| compound | space group | functional | calculated smallest direct gap [eV] | experimental value |
|---|---|---|---|---|
| anatase-type tin(IV) oxide | I4_1/amd | HSE06@PBE | 3.726 | SnO2 (P42/mnm): band gap = 3.6 eV (n-type) |